Calculated properties

## baddeleyite-type HfO₂, Hᵢ–Hᵢ center, ground-state configuration in each charge state
HSE results
remark: not checked against measurements
lowest eigenvalue of the elastic dipole tensor in charge state 0 (positive for lattice expansion): 3.3 eV
median of the three elastic dipole tensor eigenvalues for the defect with charge 0 (positive when the crystal tends to expand): 3.7 eV
maximum eigenvalue of the elastic dipole tensor Pij for q = 0 (positive = expansive): 7.4 eV